Calculated properties

Compound & Symmetry & System & Functional & Remark & Result \\
\hline
orthorhombic Ge$_{5}$Si$_{4}$C & Imm2 & Al$_{\mathrm{Si}}$ (site 1 of 4), 1 out of 20 & r2SCAN+SOC & - & DOS within ~0.4 eV of E$_{F}$ 0.091 states/eV per atom \\
UNi4Zn & F-43m & - & HSE & - & DOS within ~0.4 eV of E$_{F}$ 0.676 states/eV per atom \\
monoclinic Ti-Pd-Au compound TiPd$_{2}$Au$_{4}$ & C2/m & Sc$_{\mathrm{Ti}}$, 1 out of 4 & optB88-vdW & - & DOS within ~0.4 eV of E$_{F}$ 0.506 states/eV per atom \\
orthorhombic Ba$_{2}$CuO$_{3}$ (barium copper oxide) & Immm & N$_{\mathrm{O}}$ (next to 1 Cu), 16.7% N-doped & r2SCAN+SOC & - & DOS within ~0.4 eV of E$_{F}$ 0.281 states/eV per atom \\
monoclinic Ir-Ni-Ru-Cu compound Ir$_{2}$NiRu$_{5}$Cu$_{4}$ & Cm & - & GGA-PBEsol & - & DOS within ~0.4 eV of E$_{F}$ 0.983 states/eV per atom; IrNi$_{3}$Cu$_{2}$–IrRu$_{3}$Cu$_{2}$ mixing energy (P$\bar{3}$m1 endmembers as reference) 22.50 meV/atom \\
Ta2NbW5 & P-4m2 & Sc substituting for Nb, 1 in 4 & GGA-PBEsol & - & DOS within ~0.4 eV of E$_{F}$ 0.625 states/eV per atom \\
orthorhombic TiIrGe (titanium iridium germanide) & Pnma & - & BEEF-vdW & - & DOS within ~0.4 eV of E$_{F}$ 0.694 states/eV per atom \\
CuCdBi & F-43m & - & LDA & - & DOS within ~0.4 eV of E$_{F}$ 0.343 states/eV per atom \\
Mg3La4Ag & P4/mmm & - & HISS & - & DOS within ~0.4 eV of E$_{F}$ 0.790 states/eV per atom \\
orthorhombic Pt-Pd-Al compound PtPd$_{2}$Al & Fmmm & Sn$_{\mathrm{Al}}$, 1 out of 8 & r²SCAN & - & DOS within ~0.4 eV of E$_{F}$ 0.526 states/eV per atom \\
monoclinic In$_{8}$N$_{7}$As & Pm & Vac$_{\mathrm{In}}$ (q = 0) (site 8 of 8), 32 atoms/cell & HSE & - & DOS within ~0.4 eV of E$_{F}$ 0.082 states/eV per atom \\
NbWS3Te & Pmm2 & Fe substituting for W (6-fold site), 12.5% Fe & rVV10 & doubtful: the cells may differ in a second way, such as a distortion that only some of them made, so their differences needn't come from the stated change & DOS within ~0.4 eV of E$_{F}$ 0.408 states/eV per atom \\
monoclinic Co-Pt-Al compound Co$_{2}$PtAl$_{4}$ & C2/m & - & GGA-PBEsol & - & DOS within ~0.4 eV of E$_{F}$ 0.415 states/eV per atom \\
tetragonal Hf$_{2}$Si (dihafnium silicide) & I4/mcm & Cu$_{\mathrm{Hf}}$, 1 out of 16 & HSE & - & DOS within ~0.4 eV of E$_{F}$ 0.438 states/eV per atom \\
hexagonal MgNiP (magnesium nickel phosphide) & P6$_{3}$/mmc & As$_{\mathrm{P}}$, 1 out of 8 & r²SCAN & - & DOS within ~0.4 eV of E$_{F}$ 0.465 states/eV per atom \\
Ca3Ga3Si & P-1 & neutral Ga vacancy (next to 2 Ga), 28-atom cell & HSE & - & DOS within ~0.4 eV of E$_{F}$ 0.405 states/eV per atom \\
hexagonal Ti$_{3}$Sn & - & Bi$_{\mathrm{Sn}}$, 1 out of 6 & r2SCAN-L & - & DOS within ~0.4 eV of E$_{F}$ 1.232 states/eV per atom \\
cubic Ba$_{2}$CaReO$_{6}$ (barium calcium rhenium oxide) & Fm$\bar{3}$m & Rb$_{\mathrm{Ba}}$, 1 out of 8 & OFR2 & - & DOS within ~0.4 eV of E$_{F}$ 0.415 states/eV per atom \\
monoclinic Zr-Cu-Al compound ZrCu$_{4}$Al$_{8}$ & C2/m & Zn$_{\mathrm{Al}}$ (12-fold site), 1 out of 16 & r2SCAN+D3(BJ) & - & DOS within ~0.4 eV of E$_{F}$ 0.286 states/eV per atom \\
hexagonal Rh-Al compound RhAl$_{2}$ & P$\bar{6}$2m & Pd$_{\mathrm{Rh}}$ (site 1 of 2), 16.7% Pd-doped & r²SCAN & - & DOS within ~0.4 eV of E$_{F}$ 0.265 states/eV per atom \\
triclinic ordered Hf$_{0.5}$Zr$_{0.5}$Si$_{2}$ & P$\bar{1}$ & - & vdW-DF2 & - & DOS within ~0.4 eV of E$_{F}$ 0.314 states/eV per atom; HfSi$_{2}$–ZrSi$_{2}$ mixing energy (Cmcm endmembers as reference) 0.044 meV/atom \\
orthorhombic Fe-Pd-Co-Ni compound Fe$_{6}$Pd$_{8}$CoNi & Cmmm & - & GGA-PBEsol & - & DOS within ~0.4 eV of E$_{F}$ 0.827 states/eV per atom; degree of spin polarisation around E$_{F}$ -59.63 %; G$_{Hill}$ 90.71 GPa; E$_{VRH}$ 236.2 GPa; largest local magnetic moment (spin contribution) 3.114 μB; Fe$_{3}$Pd$_{4}$Ni–Fe$_{3}$Pd$_{4}$Co mixing energy (I4/mmm endmembers as reference) 1.374 meV/atom \\
rhombohedral LaNiO$_{3}$ (lanthanum nickel oxide) & R$\bar{3}$c & Sc$_{\mathrm{Ni}}$, 12.5% Sc-doped & HISS & doubtful: the cell isn't fully relaxed & DOS within ~0.4 eV of E$_{F}$ 0.070 states/eV per atom; degree of spin polarisation around E$_{F}$ 100 %; net spin magnetic moment per cell 7 μB; largest local magnetic moment (spin contribution) 1.606 μB \\
B1 zirconium nitride & - & - & v2-sregTM & - & DOS within ~0.4 eV of E$_{F}$ 0.333 states/eV per atom \\